Calculated properties

GaN (gallium nitride), complex of Al replacing Ga and Cd replacing Ga, charge 0, spin 1/2, about Cs symmetry, nucleus: Ga with 4 N at 1.94 to 1.95 Å, 3.52 Å from the atom with the most spin by DFT-HSE06 (remark: the isotropic part lacks core polarization) -> principal ⁶⁹Ga hyperfine value (smallest in size) -13.8 MHz, principal ⁶⁹Ga hyperfine value (middle in size) -14.9 MHz, principal ⁶⁹Ga hyperfine value (largest in size) -15.0 MHz